MoTiTe4 [P4/mmm], +0.75% biaxial strain in the (001) plane by SevenNet-0 (machine-learned potential) → E(ε) − E(0) 1.249 meV/atom, mean in-plane normal stress in the tension-positive convention 1.025 GPa
ZnMg3S4 [Pm-3m, #221], biaxially strained by -0.75% in the (001) plane by PET-OMAD-S+D3(BJ) (machine-learned potential) → E(ε) − E(0) 1.193 meV/atom, mean in-plane normal stress in the tension-positive convention -1.562 GPa
Mo3WS7Te [P3m1, #156], biaxially strained by +1% in the (0001) plane by GFN1-xTB (tight binding) → E(ε) − E(0) 2.161 meV/atom, mean in-plane normal stress in the tension-positive convention 1.904 GPa
GaInN2 [P3m1, #156], (0001) plane strained biaxially by +2.4%, remaining dimensions unchanged by GGA-PBEsol → E(ε) − E(0) 15.74 meV/atom, mean in-plane normal stress in the tension-positive convention 7.642 GPa
SnSiGe2 [C2/m, #12], biaxially strained by -1% in the (001) plane by GFN1-xTB (tight binding) → E(ε) − E(0) 1.768 meV/atom, mean in-plane normal stress in the tension-positive convention -1.123 GPa
Ga5AsSb4 [Imm2], +1.5% uniaxial strain along [100] by GGA-PBE → E(ε) − E(0) 1.328 meV/atom, stress along the uniaxial loading direction (positive for tension) 1.067 GPa
SnPtTe4 [P2/m], -2% biaxial strain in the (010) plane by rev-vdW-DF2 → E(ε) − E(0) 7.165 meV/atom, mean in-plane normal stress in the tension-positive convention -2.186 GPa
Cd2ZnSTe2 [Imm2], -1% biaxial strain in the (001) plane by LDA → E(ε) − E(0) 1.065 meV/atom, mean in-plane normal stress in the tension-positive convention -0.573 GPa
trigonal Bi2Pt [P31m, #157], biaxially strained by -3% in the (0001) plane by PET-MAD-S 1.6 (machine-learned potential) → E(ε) − E(0) 11.30 meV/atom, mean in-plane normal stress in the tension-positive convention -2.252 GPa
W2SSe3, isolated sheet, ΔL/L_0 = +3% along the in-plane direction orthogonal to a shortest lattice vector, other dimensions clamped by Stillinger-Weber (force field) → E(ε) − E(0) 10.71 meV/atom, uniaxial stress (tension positive) 3.663 N/m
Ni9Fe2Mn [Cmmm, #65], (001) plane strained biaxially by -1.5%, remaining dimensions unchanged by PET-OMat-S (machine-learned potential) → E(ε) − E(0) 5.921 meV/atom, mean in-plane normal stress in the tension-positive convention -5.684 GPa
Au4CeSi2 [Cmmm, #65], (100) plane strained biaxially by +3%, remaining dimensions unchanged by SevenNet-l3i5 (machine-learned potential) → E(ε) − E(0) 22.84 meV/atom, mean in-plane normal stress in the tension-positive convention 5.877 GPa
AlBaSiH [P3m1, #156], biaxially strained by -1.6% in the (0001) plane by HSE (remark: doubtful: it includes the strain energy of another functional's geometry) → E(ε) − E(0) 8.512 meV/atom
Cu3Ni2 [I4/mmm, #139], under uniaxial strain of +2% in the [110] direction by GGA-PBEsol → E(ε) − E(0) 1.496 meV/atom, stress along the uniaxial loading direction (positive for tension) 2.333 GPa
MgNaBO3 [C2/c, #15], under uniaxial strain of -0.5% in the [100] direction by GGA-PBEsol → E(ε) − E(0) 0.158 meV/atom, stress along the uniaxial loading direction (positive for tension) -1.011 GPa
ZrHfPb2O6 [P4mm, #99], (100) plane strained biaxially by +2%, remaining dimensions unchanged by GGA-PBEsol → E(ε) − E(0) 10.50 meV/atom, mean in-plane normal stress in the tension-positive convention 5.715 GPa
Ti2CaBaO6 [P4/mmm, #123], (001) plane strained biaxially by +1.5%, remaining dimensions unchanged by rigid-ion Morse (force field) → E(ε) − E(0) 6.265 meV/atom, mean in-plane normal stress in the tension-positive convention 5.273 GPa
MoTi2CN2 [P-3m1, #164], under uniaxial strain of +2.4% in the [1-100] direction by MACE-MPA-0 (machine-learned potential) → E(ε) − E(0) 2.573 meV/atom, stress along the uniaxial loading direction (positive for tension) 5.019 GPa
InAgAuPd [F-43m, #216], biaxially strained by +0.75% in the (111) plane by MACE-MPA-0 (machine-learned potential) → E(ε) − E(0) 1.125 meV/atom, mean in-plane normal stress in the tension-positive convention 1.320 GPa
CdZn3S2Te2 [P-4m2], +1.6% biaxial strain in the (001) plane, other dimensions held by CHGNet 0.3.0 (machine-learned potential) (remark: doubtful: it relaxed to a cell whose proportions differ from the given one's by over 8%) → E(ε) − E(0) 3.241 meV/atom, mean in-plane normal stress in the tension-positive convention 1.115 GPa
InS [P-6m2, #187], biaxially strained by +1.5% in the (0001) plane by PBE+D3(BJ) → E(ε) − E(0) 2.735 meV/atom, mean in-plane normal stress in the tension-positive convention 1.301 GPa
MoW [Imma, #74], under uniaxial strain of +1.2% in the [010] direction by PET-MAD-S 1.6 (machine-learned potential) → E(ε) − E(0) 1.917 meV/atom, stress along the uniaxial loading direction (positive for tension) 3.227 GPa
In3PSb2 [I-4m2], +0.5% biaxial strain in the (001) plane by PBE+D3(BJ) → E(ε) − E(0) 0.313 meV/atom, mean in-plane normal stress in the tension-positive convention 0.311 GPa
CdZrO3 [R3c], +1% biaxial strain in the (10-10) plane, other dimensions held by GGA-PBEsol (remark: doubtful) → E(ε) − E(0) 2.744 meV/atom
rhombohedral FeLaO3 [R-3c, #167], biaxially strained by -4.5% in the (0001) plane by CHGNet 0.3.0 (machine-learned potential) → E(ε) − E(0) 42.26 meV/atom, mean in-plane normal stress in the tension-positive convention -12.18 GPa
Nb2Sc2CN3 [R-3m, #166], (0001) plane strained biaxially by -3%, remaining dimensions unchanged by PET-MAD-S 1.6 (machine-learned potential) → E(ε) − E(0) 36.41 meV/atom, mean in-plane normal stress in the tension-positive convention -18.17 GPa
Ti7HfN8 [P2/m, #10], biaxially strained by -1.5% in the (100) plane by PET-OMAD-S (machine-learned potential) → E(ε) − E(0) 7.520 meV/atom, mean in-plane normal stress in the tension-positive convention -8.506 GPa
β-cristobalite SiO2 [I-42d, #122], biaxially strained by +1% in the (001) plane by non-SCC DFTB (tight binding) → E(ε) − E(0) 0.346 meV/atom, mean in-plane normal stress in the tension-positive convention 0.399 GPa
Tl2Ba [P63/mmc, #194], (0001) plane strained biaxially by +1.5%, remaining dimensions unchanged by GGA-PBEsol → E(ε) − E(0) 3.772 meV/atom, mean in-plane normal stress in the tension-positive convention 1.319 GPa
NiCo3Si8 [R-3m, #166], under uniaxial strain of +1% in the [11-20] direction by GFN1-xTB (tight binding) → E(ε) − E(0) 0.521 meV/atom, stress along the uniaxial loading direction (positive for tension) 1.194 GPa
Nb3Ag2S6Te [Amm2, #38], biaxially strained by +1.5% in the (001) plane by PET-OMAD-S (machine-learned potential) → E(ε) − E(0) 4.609 meV/atom, mean in-plane normal stress in the tension-positive convention 2.514 GPa
CdZnSeTe [P3m1, #156], (11-20) plane strained biaxially by +2%, remaining dimensions unchanged by GGA-PBEsol (remark: doubtful) → E(ε) − E(0) 7.200 meV/atom